When ReCaH<sub>8</sub> (I-4, no. 82) is calculated with the learned potential PET-MAD, at its own relaxed structure and not DFT's, the equilibrium volume predicted by a machine-learned interatomic potential is 9.59 Å^3/atom, the formation energy from a machine learning potential at its own optimized geometries is -0.119 eV atom⁻¹ and the ML-potential decomposition energy (negative if stable, all structures relaxed with the same potential) is 160 meV atom⁻¹. When Zr2NbCN2 (P-3m1) is calculated with the learned potential PET-MAD, at its own relaxed structure and not DFT's, the equilibrium volume predicted by a machine-learned interatomic potential is 11.96 Å^3/atom, the formation energy from a machine learning potential at its own optimized geometries is -1.390 eV atom⁻¹ and the ML-potential decomposition energy (negative if stable, all structures relaxed with the same potential) is 121 meV atom⁻¹. When BaPt2P (P4/nmm) is calculated with the learned potential PET-MAD, at its own relaxed structure and not DFT's, the equilibrium volume predicted by a machine-learned interatomic potential is 22.72 Å^3/atom, the formation energy from a machine learning potential at its own optimized geometries is -1.022 eV atom⁻¹ and the ML-potential decomposition energy (negative if stable, all structures relaxed with the same potential) is 92 meV atom⁻¹. We ran the learned potential PET-MAD, at its own relaxed structure and not DFT's on Ti<sub>2</sub>Sc<sub>2</sub>ON<sub>3</sub> (P4/mmm, no. 123) and found that its equilibrium volume predicted by a machine-learned interatomic potential is 10.33 Å^3/atom, its formation energy from a machine learning potential at its own optimized geometries is -2.305 eV atom⁻¹ and its ML-potential decomposition energy (negative if stable, all structures relaxed with the same potential) is 114 meV atom⁻¹.